| formula | symmetry | case | theory | remark | result |
|---|---|---|---|---|---|
| NH2/H-terminated AlN(10-10) (one NH2 on each surface Al, one H on each surface N) | - | band of the Al-N stretch of NH2 bonded to Al (mixed with the motion of the slab's own bonds; rock of NH2 bonded to Al; 5 modes per cell) at the reacting site after the step N-H* + HfCl4 → N-HfCl3* + HCl, cell area 0.9 nm² | HSE06-D3(BJ) | the product may have lower forms | intensity-weighted average harmonic wavenumber 754 1/cm |
| NH2/NH-terminated β-Si3N4(0001) (6.0 NH2 nm⁻², 6.0 NH nm⁻²) | - | band of the antisymmetric Si-N stretch of NH2 bonded to two Si (one mode per cell) at the reacting site after the step N-MoCl4* + NH3 → N-MoCl3(NH2)* + HCl (earlier: MoCl5 binds at N-H and loses Cl as HCl; one surface proton had also moved), cell area 1.5 nm² | r2SCAN+rVV10 | such values missed their lab check in r2SCAN+rVV10; the product may have lower forms; less sure, as it couples to atoms that were held | ν̃_harm 729 1/cm; harmonic band position after H → D exchange 680 1/cm |
| 4H-SiC(0001) surface with each topmost Si atom terminated by one OH group | - | band of the O-H stretch of hydrogen-bonded OH bonded to Si (the highest in wavenumber of 3 such; one mode per cell) at the reacting site after the step O-H* + Hf(NMe2)4 → O-Hf(NMe2)3* + HNMe2, cell area 1.0 nm² | r2SCAN+rVV10 | an idealized termination; the product may have lower forms | ν̃_harm 3644 1/cm; harmonic band position after H → D exchange 2652 1/cm |
| bare (-111) surface of monoclinic ZrO2 | - | band of the antisymmetric Zr-O stretch of O bonded to Hf and three Zr (mixed with the Zr-O stretch of O bonded to Hf and two Zr; one mode per cell) at the reacting site after the step HfCl3* → HfCl2* + Cl* (earlier: HfCl4 dissociates at its bond to Cl), cell area 1.3 nm² | rev-vdW-DF2 | such values missed their lab check in r2SCAN+rVV10; the product may have lower forms; less sure, as it couples to atoms that were held | ν̃_harm 519 1/cm |
| H-covered In0.5Ga0.5P(001)-2×2 | - | gain peak (mostly the symmetric C-H stretch of CH3 bonded to Zn) in the infrared difference spectrum (after less before, reacting groups only, field normal to the surface, 20 cm-1 line width) of the step Zn(CH3)2(g) + H* → ZnCH3* + CH4(g) (at a surface P atom; with one H on each dimer), 1.3 nm² cell | r2SCAN+rVV10 | the product may have lower forms | ν̃_harm 3018 1/cm |
| pristine Ru(0001) slab | - | band of the antisymmetric C-H stretch of CH3 bonded to N (2 modes per cell) at the reacting site before the step NMe2* → NMe* + CH3* (earlier: NMe2 is adsorbed alone), cell area 1.0 nm² | PBEsol | such values missed their lab check in r2SCAN+rVV10 | intensity-weighted average harmonic wavenumber 2972 1/cm |
| zinc-blende GaP | F-43m | Mg on Ga's site next to O on P's site, charge -2, Cs symmetry, local vibrational mode: the highest of 4 | RPBE at r2SCAN's lattice | - | harmonic mode frequency ω (64-site supercell, Brillouin zone sampled at one point) 514 1/cm |
| cubic Y2O3 | Ia-3 | interstitial H next to interstitial O, charge +1, C1 symmetry, local vibrational mode: the 3rd highest of 4, mainly a stretch of O-O | RPBE at r2SCAN's lattice | its lab check passed, but had no case like this; the structure may be metastable in r2SCAN | ν_harm 871 1/cm |
| α-cristobalite SiO2(101) with 4.9 single silanols per nm² | - | band of the O-H stretch of OH bonded to Si (the lower in wavenumber of 2 such; one mode per cell) at the reacting site after the step O-SiMe3* + Al2Me6 → O-Al2Me5* + SiMe4 (earlier: SiMe3(NMe2) binds at O-H and loses NMe2 as HNMe2), 1.6 nm² cell | rev-vdW-DF2 | such values missed their lab check in r2SCAN+rVV10; the product may have lower forms | ν̃_harm 3662 1/cm |
| O-covered Mo(110) (2×1, 0.5 ML, threefold hollows) | - | band of the rock of CH3 bonded to Si (mixed with the antisymmetric Si-C stretch of CH3 bonded to Si; the 3rd highest in wavenumber of 3 such; 3 modes per cell) at the reacting site after the step SiMe3(NMe2) → SiMe3* + NMe2*, cell area 1.1 nm² | r2SCAN+rVV10 | such values missed their lab check in r2SCAN+rVV10; the product may have lower forms | intensity-weighted average harmonic wavenumber 674 1/cm; harmonic band position after H → D exchange 530 1/cm |
| amorphous InGaZnO4 with 6.9 OH/nm² | - | band of the scissor of CH2 bonded to C and Zn (one mode per cell) at the reacting site after the step O-H* + ZnEt2 → O-ZnEt* + C2H6, cell area 1.2 nm² | r2SCAN+rVV10 | such values missed their lab check in r2SCAN+rVV10; one small patch, and a learned potential made the glass; noisy force constants; the product may have lower forms | ν̃_harm 1445 1/cm |
| Si0.5Ge0.5(100), with OH on each dimer's Si and H on its Ge, on alternate sides of the row | - | band of the Si-O stretch of OH bonded to Si (mixed with the bend of OH bonded to Si; motion of the slab's own bonds; the higher in wavenumber of 2 such; 2 modes per cell) at the reacting site before the step O-H* + MoO2Cl2 → O-MoO2Cl* + HCl, 1.2 nm² cell | rev-vdW-DF2 | one random arrangement of the alloy | intensity-weighted average harmonic wavenumber 854 1/cm |
| CdTe | - | hydrogen-vacancy pair (H(i)–Va(Te)), charge +1, C2v symmetry, local vibrational mode: the 3rd highest of 3, a bend or wag of H across its bonds to Cd and Cd | RPBE at r2SCAN's lattice | - | harmonic mode frequency ω (64-site supercell, Brillouin zone sampled at one point) 473 1/cm |
| GaN | - | beryllium-iron pair (Be(i)–Fe(Ga)), charge 0, Cs symmetry, local vibrational mode: the highest of 4 found about its light atoms | r2SCAN | - | ν_harm 993 1/cm |
| Si(100)-(2×1), with one OH and one H on each dimer, and every OH on the same side of the row | - | band of the N-C stretch of CH2 bonded to C and N (mixed with the N-C stretch of CH3 bonded to N; the higher in wavenumber of 2 such; 2 modes per cell) at the reacting site after the step O-H* + Hf(NEtMe)4 → O-Hf(NEtMe)3* + HNEtMe, 1.2 nm² cell | rev-vdW-DF2 | the product may have lower forms | intensity-weighted average harmonic wavenumber 1142 1/cm |
| pristine Ag(111) slab | - | band of the rock of CH3 bonded to N (mixed with the antisymmetric N-C stretch of CH3 bonded to N; the 3rd highest in wavenumber of 3 such; one mode per cell) at the reacting site after the step SiMe3(NMe2) → SiMe3* + NMe2*, cell area 1.2 nm² | PBEsol | such values missed their lab check in r2SCAN+rVV10; the product may have lower forms | ν̃_harm 1005 1/cm |